We ran r2SCAN meta-GGA on the (001) surface of Pt2SnSb3 (Pm) and found that its E_surf is 1.01 J/m2.
We ran r2SCAN meta-GGA on the (120) face of niobium molybdenum carbide (NbMoC) (Fdd2) and found that its E_surf is 2.79 J/m2.
We ran r2SCAN meta-GGA on the (001) surface of V4Mo3Al (P4/mmm) and found that its E_surf is 2.61 J/m2.
We ran r2SCAN meta-GGA on the (110) face of L10 CuAu and found that its E_surf is 1.29 J/m2.
When the (111) face of LaSnBi intermetallic (Cmcm) is calculated with r2SCAN meta-GGA, the E_surf is 0.75 J/m2.
We ran r2SCAN meta-GGA on the (11-20) face of CaBeSbH (P3m1) and found that its E_surf is 0.79 J/m2.
When the (111) surface of La12Ni6Ga (Im-3) (no spin) is calculated with r2SCAN meta-GGA, the E_surf is 0.84 J/m2.
When the (110) surface of AgBO2 (Cc) is calculated with r2SCAN meta-GGA, the E_surf is 0.39 J/m2.
When the (111) surface of half-Heusler VRuSb (F-43m) is calculated with r2SCAN meta-GGA (remark: may be polar), the E_surf is 1.87 J/m2.
We ran r2SCAN meta-GGA on the (0001) face of Fe4CoAl intermetallic (P3m1) and found that its E_surf is 2.46 J/m2.
We ran r2SCAN meta-GGA on the (121) face of barium palladium silicide (BaPd5Si2) (Immm) and found that its E_surf is 1.05 J/m2.
When the (100) surface of Ta2CoB2 (P4/mbm) is calculated with r2SCAN meta-GGA, the E_surf is 3.39 J/m2.
We ran r2SCAN meta-GGA on the (21-30) face of NiAs-type PtBi (P63/mmc) and found that its E_surf is 0.71 J/m2.
We ran r2SCAN+rVV10 on the (20-21) face of Y3GeN2 (P63/mmc) and found that its E_surf is 1.46 J/m2.
When the (013) face of CdSnSbP (I212121) is calculated with r2SCAN+rVV10, the E_surf is 0.59 J/m2.
We ran r2SCAN meta-GGA on the (20-1) face of cesium gadolinium copper telluride (CsGd2CuTe4) (C2/m) and found that its E_surf is 0.37 J/m2.